Compound  Functional  Remark  Segregation energy from its most stable site in bulk Ir (negative if bound) [eV]
diffusion of Ti within the plane of the Σ3 (111)/[1-10] symmetric tilt GB of FCC Ir  PBEsol  the same calculation in r2SCAN missed its lab check  -0.13